Computed values

[r²SCAN] BaRu2O8 (Fddd): formation energy = -1.32 eV per atom
[r2SCAN+rVV10, with independent particles] ThPt2CdBi2 (I-42d): film's extinction coefficient k at 248 nm = 2.51, film's refractive index n at 248 nm = 2.25
[r²SCAN] ScSe2 (20-1) surface (C2/m): ionization potential = 5.50 eV
[r²SCAN] Cu3Ga3Al (P-3m1): formation energy = -0.12 eV per atom